When a Ga atom (bonded to 4 O; 3.58 Å from the defect) at an O vacancy (charge +2; the missing O was bonded to 3 In; nearest metals In at 2.3 Å, In at 2.6 Å, In at 2.7 Å, Ga at 2.8 Å and Ga at 3.1 Å) in amorphous phase of InGaZnO₄ (3 K/ps quench) is calculated with DFT-r2SCAN (remark: not checked against measurements; a learned potential made the glass; without the cell's charged background, about 0.2 eV higher per unit of positive charge; with the core hole its sign may differ), the Ga 1s XPS binding energy shift (initial-state approximation) referenced to the mean of all Ga sites in the defect-free film is 0.09 eV and the ΔEB(Ga 1s, initial state) with respect to the same site in the defect-free cell is 0.03 eV.